Ca2NBr (R-3m), (11-20) surface, 7.3 Å film / DFT-r2SCAN / mean nearest-neighbour (NN) spacing: 2.459 Å / film thickness t from the outermost nuclear positions: 6.204 Å / minimum atomic pair distance r_min: 2.241 Å
Zr2IrPtSi2 (No. 31), (010) facet, 13.1-Å-thick slab / DFT-r2SCAN / surface energy: 2.46 J/m²
Pb2Sn3HgTe6 (No. 2) / DFT-PBEsol / density of states N(E) averaged over approximately EF ± 0.4 eV: 0.320 states/eV per atom
Ba6ZrS8 (No. 225), neutral missing sulfur atom (v(S)) (5-fold site), 30-atom supercell / DFT-PBEsol (remark: doubtful: the moment doesn't fit the electron count, so bands are partly filled on this k-mesh) / total spin moment ms of the cell: 1.42 Bohr magnetons / maximum local spin moment: 0.106 Bohr magnetons
Pb3S2Br2, (001) slab, with a thickness of about 8 Å, orientation given in the ordered crystal's own axes / DFT-HSE06 / calculated Eg: 2.38 eV
PuCl3 (P63/m) / LDA+U (remark: doubtful) / density of states N(E) averaged over approximately EF ± 0.2 eV: 1.064 states/eV per atom / electron spin polarization in an energy window around EF: 100 %
RhTeBr, neutral Te-on-Br antisite in a sheet, 36-atom cell, from the pure elements / DFT-r2SCAN (remark: doubtful: it includes the strain energy of another functional's geometry) / defect formation enthalpy ΔHf: 1.32 eV
K5PdO2I (No. 123), neutral missing oxygen atom (v(O)), 36 atoms per supercell, pure elements as reference / DFT (LDA) (remark: doubtful: it includes the strain energy of another functional's geometry) / defect formation enthalpy ΔHf: 4.75 eV
YPtPdIn (No. 216), (110) facet, 7.1-Å-thick slab / DFT-HSE06 / density of states N(E) averaged over approximately EF ± 0.2 eV: 0.494 states/eV per atom
Mn2FeAl3 (No. 123) / DFT-HSE06 (remark: doubtful: the cells may be in different spin or electronic states, so their differences needn't come from the stated change) / magnetic moment per atom: 1.16 μB per atom
VNi (P4/mmm) / DFT-PBEsol / density of states N(E) averaged over approximately EF ± 0.2 eV: 0.893 states/eV per atom / avg. Fermi velocity vF: 3.731 10⁵ m/s / modulus of rigidity (Hill average): 92.95 GPa / Hill-averaged Young's modulus: 245.6 GPa / C11: 409.8 GPa / C12: 104.8 GPa
Ti5Mo3 (No. 25) / DFT-HSE06 / formation energy: -0.01 eV atom⁻¹
Ca4PoTe3 (Pm-3m) / WC / conduction-band effective mass: 0.35 m_0
Y2I2Cl (No. 12), zirconium dopant on an yttrium site (Zr(Y)) (next to 1 Cl), 1 in every 12 substituted / r2SCAN+D3(BJ) / lattice constant a: 17.25 Å / unit-cell parameter b: 3.976 Å / cell parameter along the c axis: 12.02 Å / average distance from the dopant atom to the nearest neighboring atom: 2.620 Å / ΔV_atom/V_atom: -0.891 %
RuAgO4 (No. 2), (010) facet, 14.4-Å-thick slab / HSE12s (remark: doubtful: it includes the strain energy of another functional's geometry) / surface energy: 0.18 J/m²
ZrPdSn (No. 62), (100) facet, 13.0-Å-thick slab / DFT-r2SCAN (remark: doubtful: it includes the strain energy of another functional's geometry) / surface energy: 1.55 J/m²
Fe4Pt4Ni (No. 139), (100) facet, 8.1-Å-thick slab / PBEsol+DMFT / largest paramagnetic-state d-shell local moment at long times: 2.743 Bohr magnetons / instantaneous d-shell moment (maximum over sites): 2.925 Bohr magnetons
YRu4Sn6 (No. 121) / DFT-r2SCAN / lattice constant a: 6.866 Å / cell parameter along the c axis: 9.801 Å / calculated density: 8.665 g/cc / mean nearest-neighbour (NN) spacing: 2.654 Å / minimum atomic pair distance r_min: 2.581 Å [experiment: a = 6.84, c = 9.786 Å]
TaMo4S10 (Cm), sheet, 2 layers / r2SCAN+D3(BJ) / density of states N(E) averaged over approximately EF ± 0.2 eV: 0.227 states/eV per atom
Zr3AgZn2 (No. 123), neutral missing zirconium atom (v(Zr)) (8-fold site), 24 atoms per supercell, pure elements as reference / DFT-PBEsol / defect formation enthalpy ΔHf: 1.93 eV
BaAu2InSn (No. 129), (110) facet, 7.3-Å-thick slab / DFT-HSE06 (remark: doubtful: it includes the strain energy of another functional's geometry) / surface energy: 0.65 J/m²
Hg6ZnCd5Se4Te8 (No. 42) / DFT-r2SCAN / mean atomic volume: 32.6 Å^3/atom
Zr3CAs (No. 63), silicon dopant on an arsenic site (Si(As)), 1 in every 6 substituted / optPBE-vdW / density of states N(E) averaged over approximately EF ± 0.4 eV: 0.481 states/eV per atom
BaCaSn (No. 62) / PET-MAD-S 1.6 (machine-learned potential) / formation energy: -0.84 eV atom⁻¹